Computed values

With DFT (PBEsol), we obtain for trigonal AgCl6IrLi2 in P-3m1, trigonal a static dielectric constant of 5.9.

With DFT (PBEsol), we obtain for tetragonal Ag2CuSn in P4/mmm, tetragonal (on the lattice of Pd2CuSn) a density of states within about 0.2 eV of the Fermi level of 0.262 states/eV per atom, a mean Fermi velocity of 11.63 10⁵ m/s, a Drude plasma energy (mean over directions) of 8.307 eV, a Drude plasma energy (in the basal plane) of 8.236 eV, a Drude plasma energy (along c) of 8.446 eV and a resistivity times mean free path, ρλ (mean over directions) of 8.823 10⁻¹⁶ Ω m².

Calculations on rhombohedral SSeSn2Te2 in R3m, rhombohedral with hybrid DFT (HSE06) (remark: doubtful: it includes the strain energy of another functional's geometry) yield a formation energy of 0.06 eV per atom.

With r2SCAN-L, we obtain for Y6Zn2AlIn3 in I4mm a density of states within about 0.4 eV of the Fermi level of 0.588 states/eV per atom.

Calculations on monoclinic BaPbSr2Te4 in P2/m, monoclinic with HISS+SOC yield a theoretical band gap of 2.11 eV.

Experiment gives unstrained TeO2 (P41212) an optical gap of 3.5 eV. With HSE12s+SOC, we obtain for alpha-TeO2 in P41212 (+1.2% uniaxial strain along [100]) a theoretical band gap of 4.17 eV.

Calculations on CdZnSn2O6 in R3 with BEEF-vdW yield a formation energy of -1.50 eV per atom.

With r2SCAN+D3(BJ)-ATM, we obtain for Li3NbO4 in I4/mmm (+0.75% biaxial strain in the (110) plane) a lowest optical phonon at the zone centre (negative if imaginary) of -144.8 cm⁻¹, a mean electronic relative permittivity of 4.514 and a long-wavelength refractive index (mean over directions) of 2.125.

With DFT (PBEsol), we obtain for AgGaC4N4 in P-43m (remark: without LO-TO splitting) a highest zone-center phonon frequency of 2239 cm⁻¹.

With PET-OMAD-S (machine-learned potential), we obtain for cubic GeMo6Sn in Pm-3, cubic a transverse speed of sound in a polycrystal of 3.398 km/s and an elastic Debye temperature of 452.0 K.

Calculations on orthorhombic IrTi in Cmmm, orthorhombic with GAM yield a transverse speed of sound in a polycrystal of 2.743 km/s and an elastic Debye temperature of 370.2 K.

With r2SCAN+rVV10, we obtain for PbO in Pnma (-2% biaxial strain in the (100) plane) (remark: doubtful) a longest distance from Pb to its first shell of neighbours of 2.390 Å.